First-principles data

A surface Ta atom (bonded to 5 N, and to Cl of the adsorbate; 0.7 Å below the adsorbate-free surface's top heavy atom; one of 2 alike) beside intact adsorbed MoO2Cl2 on bare cubic TaN(100), distorted (coverage 0.65 per nm²) was studied in r2SCAN ΔSCF on r2SCAN+rVV10 geometries (remark: its lab check passed, but had no case like this; the thin slab distorts; the surface is metastable, as it has a lower form; the slab is probably too thin, so it may be 0.4 eV off), where its XPS chemical shift of Ta 4f7/2 from the substrate component equals 0.10 eV, its ΔBE_initial(Ta 4f7/2) vs. substrate peak equals 0.00 eV and its ΔBE_final(Ta 4f7/2) vs. substrate peak equals 0.10 eV.